Task: estimate the r²SCAN result for a substitutional C impurity at the N site (CN) in β-trisilicon tetranitride (-1 charge state, on the nitrogen site with 3 silicon neighbors between 1.73 and 1.74 Å) (remark: such values missed their lab check).
Answer: N 1s XPS binding energy shift from the pristine host (initial-state approximation, one atom 2.8 Å away from the defect center) -0.74 eV, N 1s core-electron binding energy shift ΔCEBE referenced to defect-free bulk (initial-state model, mean of 8 atoms at a distance of 2.9 Å from the defect centre) -0.69 eV and N 1s core-electron binding energy shift ΔCEBE referenced to defect-free bulk (initial-state model, mean of 2 atoms at a distance of 3.2 Å from the defect centre) -0.51 eV